Calculated properties

| crystal | symmetry | system | method | result |
|---|---|---|---|---|
| β-Si3N4 | P63/m | interstitial C, charge 0, Cs symmetry, atom: the defect's C, with 1 N and 3 Si as neighbours | RPBE at r2SCAN's lattice | highest local vibrational mode (LVM) frequency with only this atom allowed to move 845 cm^-1 |
| alpha-quartz silicon dioxide | P3221 | defect pair of interstitial O and a Hf dopant on a Si site (O_i–Hf_Si), charge -1, C1 symmetry, atom: the defect's O, with 1 Si, 1 Hf and 1 O as neighbours | PBEsol at r2SCAN's lattice | highest local vibrational mode (LVM) frequency with only this atom allowed to move 554 cm^-1 |
| 4H-silicon carbide | - | defect pair of an O dopant on a C site and antisite C on the Si sublattice (OC–CSi), 4H polytype, charge 0, Cs symmetry, atom: the defect's C, with 3 C as neighbours | r2SCAN | highest local vibrational mode (LVM) frequency with only this atom allowed to move 758 cm^-1; ν̃_E (intermediate-stiffness axis, all other atoms fixed) 750 cm^-1; Einstein wavenumber along the softest principal axis (all other atoms fixed) 403 cm^-1 |
| monoclinic hafnium dioxide | - | defect pair of a Sn dopant on a Hf site and a N dopant on an O site (SnHf–NO), charge +4, at a 3-fold site of O, C1 symmetry, atom: the defect's N, with 2 O and 3 Hf as neighbours | r2SCAN | highest local vibrational mode (LVM) frequency with only this atom allowed to move 870 cm^-1; ν̃_E (intermediate-stiffness axis, all other atoms fixed) 718 cm^-1; Einstein wavenumber along the softest principal axis (all other atoms fixed) 371 cm^-1 |